{"compound": "Cu6 Se2 Te1 Y6", "space_group": "P-62m, No. 189", "method": "LDA", "remark": "doubtful: it includes the strain energy of another functional's geometry", "formation energy [eV/atom]": -0.8}
{"compound": "TiPd", "space_group": "P4/mmm", "system": "(110) surface, 15.8 Å film", "method": "PBEsol", "work function Φ [eV]": 4.2}
{"compound": "FeSi", "space_group": "Pm-3m", "system": "Sn substituting for Si, 1 in 16", "method": "SG4", "energy of substitution [eV]": 3.0}
{"compound": "As1 Ba1 Cu1", "space_group": "I41md, No. 109", "method": "PBEsol", "V/N [Å³/atom]": 24}